{"compound": "hexagonal Zr2Ir3Ga", "space_group": "P63/mmc", "method": "r²SCAN", "Ir quadrupolar coupling constant CQ (absolute value) [MHz]": 432, "position of the highest-frequency peak in the iridium NQR spectrum [MHz]": 222}
{"compound": "Mg3Ir3Ga2B", "space_group": "P-62m", "method": "r²SCAN", "Ir quadrupolar coupling constant CQ (absolute value) [MHz]": 283, "position of the highest-frequency peak in the iridium NQR spectrum [MHz]": 143}